DFT results

When the aqueous oxidation of the Si-Si bond of Si(OSiH3)(SiH3)2-SiH3 (a cluster model of silicon under its native oxide) by H2O2 (3 further explicit waters, etchant at 1 mol/L, multistep oxidation) is calculated with ωB97M-V/C-PCM//B3LYP-D4 (remark: this method missed its lab check), the ΔG‡ at 25 °C (maximum rise in G from the reactants or any prior minimum) is 120.8 kJ/mol and the lg(k/s⁻¹) per bond from Eyring theory at 25 °C and c(etchant) = 1 mol/L is -8.4.
We ran PBE0-D3(BJ)/SMD//B3LYP-D4 on the breaking of the Ge-O bond in a cluster model of GeO2, Ge(OH)3-OGeH3, on reaction with H3PO4 in the aqueous phase (3 further explicit waters, etchant at 1 mol/L, associative path) (remark: this method missed its lab check) and found that its ΔG‡ at 25 °C (maximum rise in G from the reactants or any prior minimum) is 35.4 kJ/mol and its lg(k/s⁻¹) per bond from Eyring theory at 25 °C and c(etchant) = 1 mol/L is 6.6.